First-principles data

compound & symmetry & case & method & remark & result & measured \\
\hline
ScIr3B & Pbam & - & r2SCAN & - & formation energy -0.75 eV per atom & - \\
K₄PbGe₃ & P-4b2, No. 117 & - & r2SCAN & - & volume 33.6 Å³ per atom & - \\
La₄BiTe₃ & Pm-3m, No. 221 & - & r2SCAN & - & shear modulus 28 GPa; Young's modulus 72 GPa & - \\
LiTi₂N₃ & Immm, No. 71 & - & r2SCAN, at 300 K with vibrations & - & volume at 300 K with vibrations by r2SCAN 9.45 Å³ per atom & - \\
LiIn₂GeSb & I2₁2₁2₁, No. 24 & no spin & r2SCAN & - & calculated band gap 0.00 eV & - \\
CS₂ (010) & Cmce, No. 64 & - & r2SCAN+rVV10 & - & surface energy 0.11 J/m² & - \\
Zn3MnO4 & I-42m & - & r2SCAN+U & - & shear modulus 36 GPa; Young's modulus 98 GPa & - \\
SiCO₄ (101) & I-4, No. 82 & - & r2SCAN+rVV10 & may be polar & surface energy 2.89 J/m² & - \\
Sr₃Sn₂O₅S₂ & I4/mmm, No. 139 & - & r2SCAN+rVV10, without spin-orbit coupling, over all directions & - & electron effective mass 0.27 electron masses & - \\
Ca₃La₇Ce₃N₁₃ & Cm, No. 8 & - & HSE06 & - & calculated band gap 1.49 eV & - \\
Ca₃HgO₄ & R-3, No. 148 & temperature: 300 & Boltzmann equation in r2SCAN & - & mean width of the phonons, as a share of their frequency, in r2SCAN at 300 K 3.1 % & - \\
KGaAl₆ & R-3m, No. 166 & - & r2SCAN & - & density 2.40 g/cm³; energy above competing phases 81 meV/atom; cohesive energy 3.13 eV/atom; states at Fermi level 0.11 per eV per atom & - \\
ordered BaMg₁.₅Cd₀.₅As₂ & P-4m2, No. 115 & carriers: both & HSE06 & - & electron mass in HSE06, in the lightest direction 0.28 mₑ; electron mass in HSE06, in the heaviest direction 2.33 mₑ; assured density-of-states mass of the electrons in HSE06 0.58 mₑ; complexity factor of the electrons in HSE06 1.8; assured complexity factor of the electrons in HSE06 1.8; least vertical distance from the electrons' band to the next, near its edge, in HSE06 0.03 eV & - \\
Mg₇Si₂B₁₀ & Pmn2₁, No. 31 & - & r2SCAN & - & density 2.59 g/cm³; energy above competing phases 69 meV/atom; cohesive energy 4.50 eV/atom; states at Fermi level 0.20 per eV per atom & - \\
wurtzite AlN & P63mc & - & DD-RSH-CAM & - & calculated excess of the least direct gap over the band gap by DD-RSH-CAM 0.00 eV & - \\
InTaSe2 & P-6m2 & - & r2SCAN & - & magnetic moment 0.00 μB per atom & - \\
Ag₂TiO₃ & P-1, No. 2 & temperature: 300 & r2SCAN+U & - & lattice thermal conductivity in its best direction at 300 K by the Boltzmann equation in r2SCAN+U 1.06 W/(m K); mean lattice thermal conductivity with one isotope of each element at 300 K by the Boltzmann equation in r2SCAN+U 0.85 W/(m K); share of the heat-carrying phonons' scattering that is by four-phonon collisions at 300 K by the Boltzmann equation in r2SCAN+U 19.3 %; free path beyond which half of the heat is carried at 300 K by the Boltzmann equation in r2SCAN+U 0.8 nm; lattice thermal conductivity along a at 300 K by the Boltzmann equation in r2SCAN+U 0.83 W/(m K); lattice thermal conductivity along b at 300 K by the Boltzmann equation in r2SCAN+U 0.62 W/(m K) & - \\
Sc₃MoO₆ & R-3, No. 148 & - & HSE06, on the structure from r2SCAN+U & - & electronic permittivity 4.36 & - \\
MgGa₂S₄ (0001) & R-3m, No. 166 & - & r2SCAN+rVV10 & - & surface energy 0.13 J/m² & - \\
Zr₂SiN₄ & Fd-3m, No. 227 & - & r2SCAN & - & bulk modulus 240 GPa & - \\
LuScO₃ & R-3, No. 148 & temperature: 300 & Boltzmann equation in PET-MAD, on a structure that the potential relaxed and DFT didn't & - & share of the lattice thermal conductivity that is tunnelling between modes at 300 K by the Boltzmann equation in a learned potential 3.43 %; share of the heat-carrying phonons' scattering that is by four-phonon collisions at 300 K by the Boltzmann equation in a learned potential 3.4 %; free path beyond which half of the heat is carried at 300 K by the Boltzmann equation in a learned potential 92.2 nm; lattice thermal conductivity along a at 300 K by the Boltzmann equation in a learned potential 9.02 W/(m K); lattice thermal conductivity along b at 300 K by the Boltzmann equation in a learned potential 9.02 W/(m K); lattice thermal conductivity along c at 300 K by the Boltzmann equation in a learned potential 9.66 W/(m K) & LuScO3 (cubic sesquioxide, Ia-3): thermal conductivity 3.9 W/(m K) (single crystal, undoped) \\
Pd₂GeP₂Se & P-1, No. 2 & - & r2SCAN+rVV10 & - & bulk modulus 96 GPa & - \\
NiPdP₄ & P2/m, No. 10 & - & PBEsol & - & magnetic moment 0.00 μB per atom & - \\
Be₂GeO₄ & I-42d, No. 122 & temperature: 300 & Boltzmann equation in r2SCAN & - & mean lattice thermal conductivity at 300 K by the Boltzmann equation in r2SCAN 50.60 W/(m K); lattice thermal conductivity in its worst direction at 300 K by the Boltzmann equation in r2SCAN 49.74 W/(m K); ratio of the best direction's lattice thermal conductivity to the worst's at 300 K by the Boltzmann equation in r2SCAN 1.03; mean width of the phonons, as a share of their frequency, at 300 K by the Boltzmann equation in r2SCAN 0.39 %; share of the lattice thermal conductivity that is tunnelling between modes at 300 K by the Boltzmann equation in r2SCAN 0.88 % & - \\
Zr₉Ru & P4/m, No. 83 & - & r2SCAN & - & formation energy -0.09 eV per atom & - \\
Na₂Ca₂Bi₃ & I2₁3, No. 199 & - & r2SCAN & - & volume 32.1 Å³ per atom & - \\
Ni₂Rh₂Ir & C2/m, No. 12 & wavelength: 633, thickness: 10 & r2SCAN, for the best-conducting or the mean polarisation & - & energy of the lowest plasmon for the best-conducting or the mean polarisation 9.01 eV & - \\
Si₂O₃Se & Ima2, No. 46 & - & r2SCAN+rVV10 & - & calculated least direct gap 4.44 eV & - \\
TlCuO & P2₁/c, No. 14 & temperature: 300 & Boltzmann equation in PET-MAD, on a structure that the potential relaxed and DFT didn't & - & mean lattice thermal conductivity at 300 K by the Boltzmann equation in a learned potential 0.44 W/(m K); lattice thermal conductivity in its best direction at 300 K by the Boltzmann equation in a learned potential 0.48 W/(m K); lattice thermal conductivity in its worst direction at 300 K by the Boltzmann equation in a learned potential 0.41 W/(m K); ratio of the best direction's lattice thermal conductivity to the worst's at 300 K by the Boltzmann equation in a learned potential 1.17; mean lattice thermal conductivity with one isotope of each element at 300 K by the Boltzmann equation in a learned potential 0.44 W/(m K); mean width of the phonons, as a share of their frequency, at 300 K by the Boltzmann equation in a learned potential 5.11 % & - \\
BeP₂ & I4₁/amd, No. 141 & - & HSE06 & - & calculated least direct gap 0.41 eV; density 2.53 g/cm³; energy above competing phases 63 meV/atom & BeP2 (phase not stated): density 2.49 g/cm³ \\
CoNi & Pmma, No. 51 & - & r2SCAN & - & magnetic moment 1.32 μB per atom & Co0.5Ni0.5 (alloy, Fm-3m): saturation moment per atom 1.14 μB \\
HfW6O14 & P3 & temperature: 300, grain: 50 & Boltzmann equation in PET-MAD, on a structure that the potential relaxed and DFT didn't & - & mean lattice thermal conductivity at 300 K by the Boltzmann equation in a learned potential 13.58 W/(m K); lattice thermal conductivity in its best direction at 300 K by the Boltzmann equation in a learned potential 15.53 W/(m K); lattice thermal conductivity in its worst direction at 300 K by the Boltzmann equation in a learned potential 12.60 W/(m K); ratio of the best direction's lattice thermal conductivity to the worst's at 300 K by the Boltzmann equation in a learned potential 1.23; mean lattice thermal conductivity with one isotope of each element at 300 K by the Boltzmann equation in a learned potential 13.67 W/(m K); mean width of the phonons, as a share of their frequency, at 300 K by the Boltzmann equation in a learned potential 0.75 % & - \\